DFT results

DFT-PBE run on AlInPAs (R3m, #160), (0001) biaxial strain, ε = +1% finished: computed smallest direct gap = 0.806 eV
HSE06@PBE run on Si2SSe3 (C2) finished: computed smallest direct gap = 3.390 eV